Within SevenNet-0 (machine-learned potential), a neutral H interstitial in WMo2C3 [P-6m2] (24-atom cell, from the pure elements) is found to have a defect formation energy of 1.77 eV.